Simulation summary

When ordered Sn0.25Si0.75 (P-4m2) is calculated with HSE06, the calculated smallest direct gap is 0.658 eV.

When Ni12Zr2Si7 (P-3) is calculated with r2SCAN, the density is 7.009 g/cm³, the mean distance to the nearest neighbour is 2.314 Å, the lattice constant a is 9.143 Å, the lattice constant c is 3.545 Å and the mean distance from the Zr site to its 20 nearest neighbours is 3.042 Å.